Calculations on GeSi3O8 (P2/m) (+2% biaxial strain in the (001) plane, other dimensions held) with GGA-PBEsol yield a hole mass (harmonic mean over directions) of 1.311 m_e.
With GGA-PBEsol, we obtain for Al1 N2 Sc1 (P4/mmm) ((110) in-plane biaxial strain of -1.6%) a hole mass (harmonic mean over directions) of 0.256 m_e, an energy relative to the unstrained cell of 8.155 meV/atom and a mean in-plane stress, positive in tension of -8.337 GPa.
With GFN1-xTB (tight binding), we obtain for Ge1 N8 Si5 (Pm) (uniaxial strain ∥ [010]: +3%) a hole mass (harmonic mean over directions) of 1.778 m_e, an energy relative to the unstrained cell of 9.637 meV/atom and a uniaxial stress, positive in tension of 8.842 GPa.
With GGA-PBE, we obtain for Mg4 O8 Pb1 Si1 (F-43m) ((111) in-plane biaxial strain of +2%) (remark: doubtful) a hole mass (harmonic mean over directions) of 3.128 m_e.
As measured, unstrained TiO2 (anatase, I41/amd) has a hole mass of 0.8 m_e. Calculations on bronze-phase titania (under biaxial strain of +2.4% in the (001) plane, other dimensions fixed) with AM05 (remark: doubtful) yield a hole mass (harmonic mean over directions) of 3.944 m_e.
With PBE+D3(BJ), we obtain for zinc-blende aluminium phosphide ((001) in-plane biaxial strain of +0.8%) a hole mass (harmonic mean over directions) of 0.412 m_e, an energy relative to the unstrained cell of 1.061 meV/atom and a mean in-plane stress, positive in tension of 1.027 GPa.
With r²SCAN, we obtain for elpasolite Rb₂KFeF₆ (remark: doubtful) a hole mass (harmonic mean over directions) of 3.146 m_e.
With GGA-PBE, we obtain for In3 N8 Sc2 Y3 (Pm) (uniaxial strain ∥ [010]: +1.5%) (remark: doubtful) a hole mass (harmonic mean over directions) of 2.674 m_e.
With r²SCAN, we obtain for Ga3Al2Sb5 (R3m) a hole mass (harmonic mean over directions) of 0.108 m_e.
Calculations on Cl8 Ge3 (P2₁/c) (uniaxial strain ∥ [010]: -0.8%) with rev-vdW-DF2 yield a hole mass (harmonic mean over directions) of 1.414 m_e, an energy relative to the unstrained cell of 0.198 meV/atom and a uniaxial stress, positive in tension of -0.311 GPa.
Calculations on Ga2AlAs3 (P3m1) with LDA yield a hole mass (harmonic mean over directions) of 0.143 m_e.
With PBE+D3(BJ), we obtain for Ga4TeSe2S (P3m1) a hole mass (harmonic mean over directions) of 0.270 m_e, a shear modulus (Hill average) of 19.42 GPa, a Young's modulus (Hill average) of 48.14 GPa, an elastic constant C11 of 87.70 GPa and an elastic constant C12 of 24.60 GPa.
With r2SCAN+rVV10, we obtain for Mo2 S1 Se2 Te5 W2 (Cm) ((100) in-plane biaxial strain of -1.2%) a hole mass (harmonic mean over directions) of 1.709 m_e, an energy relative to the unstrained cell of 3.987 meV/atom and a mean in-plane stress, positive in tension of -2.303 GPa.
Calculations on Ce2 O6 Pb1 Sr1 (R3) (under biaxial strain of -3% in the (11-20) plane, other dimensions fixed) with GGA-PBEsol yield a hole mass (harmonic mean over directions) of 2.781 m_e, an energy relative to the unstrained cell of 22.75 meV/atom and a mean in-plane stress, positive in tension of -7.521 GPa.
With rev-vdW-DF2, we obtain for hexagonal boron nitride (under biaxial strain of +2% in the (0001) plane, other dimensions fixed) (remark: doubtful) a hole mass (harmonic mean over directions) of 0.954 m_e.
With WC, we obtain for Cu2CN2 (I4/mmm) a hole mass (harmonic mean over directions) of 0.835 m_e, a shear modulus (Hill average) of 24.58 GPa, a Young's modulus (Hill average) of 68.88 GPa, an elastic constant C11 of 141.5 GPa and an elastic constant C12 of 77.40 GPa.
Calculations on Se3 Te1 W2 (Pmm2) with optB88-vdW (remark: doubtful) yield a hole mass (harmonic mean over directions) of 0.937 m_e.
Calculations on Bi1 Cu3 S3 (P2₁2₁2₁) with GGA-PBE yield a hole mass (harmonic mean over directions) of 0.742 m_e.
Calculations on Ge3 O8 Si1 (C2/m) (-2.4% [001] uniaxial strain, lateral dimensions fixed) with GGA-PBEsol yield a hole mass (harmonic mean over directions) of 1.303 m_e, an energy relative to the unstrained cell of 5.937 meV/atom and a uniaxial stress, positive in tension of -8.413 GPa.
Calculations on rock-salt lithium chloride (Fm-3m) (under biaxial strain of +2.4% in the (110) plane, other dimensions fixed) with GGA-PBE (remark: doubtful) yield a hole mass (harmonic mean over directions) of 1.206 m_e.
With GGA-PBE, we obtain for Al1 Ga1 P2 (P3m1) ((11-20) in-plane biaxial strain of -1.2%) a hole mass (harmonic mean over directions) of 0.328 m_e, an energy relative to the unstrained cell of 3.361 meV/atom and a mean in-plane stress, positive in tension of -2.087 GPa.
Calculations on C1 Li1 (Immm) ((010) in-plane biaxial strain of +2%) with GGA-PBE yield a hole mass (harmonic mean over directions) of 1.832 m_e, an energy relative to the unstrained cell of 2.527 meV/atom and a mean in-plane stress, positive in tension of 1.714 GPa.
With PW91, we obtain for Ag2 As2 Ce1 (P-3m1) a hole mass (harmonic mean over directions) of 0.875 m_e.
Calculations on Mg1 Te2 Zn1 (P3m1) with GGA-PBEsol yield a hole mass (harmonic mean over directions) of 0.320 m_e.